Calculated properties

| Crystal | Functional | Remark | Result |
|---|---|---|---|
| cubic Ta(110)/cubic CsBr(110) interface | r²SCAN+rVV10 | this method failed a lab check: work of separation | work of separation 0.493 J/m² |
| hexagonal Tl(10-11)/orthorhombic Hf3AlN(001) interface | r²SCAN+rVV10 | - | work of separation 1.78 J/m²; shortest distance across 2.77 Å; contact potential -0.433 eV |
| cubic HfRu(110)/cubic ZnS(110) interface | r²SCAN+rVV10 | - | shortest distance across 2.43 Å; interface dipole 0.516 eV |
| HfS2/PtTeSe heterobilayer | r²SCAN+rVV10 with HSE06 band edges | - | electron barrier from the lower sheet into the upper -0.316 eV |
| cubic Yb(100)/tetragonal SrHCl(001) interface | r²SCAN+rVV10 | - | shortest distance across 2.94 Å; interface dipole 0.418 eV |
| cubic Pb(110)/orthorhombic Sr2GeSe4(100) interface | r²SCAN+rVV10 | this method failed a lab check: work of separation | work of separation 0.407 J/m² |
| orthorhombic Ca2Sn(100) contacted by cubic Al(111) | r²SCAN+rVV10 with HSE06 band edges | this method failed a lab check: a barrier's change between two metals on one substrate | electron barrier 0.320 eV; hole barrier 0.0591 eV |
| hexagonal PtSb(10-10)/hexagonal PdTe(10-10) interface | r²SCAN+rVV10 | - | work of separation 1.51 J/m²; shortest distance across 2.77 Å; contact potential -0.261 eV |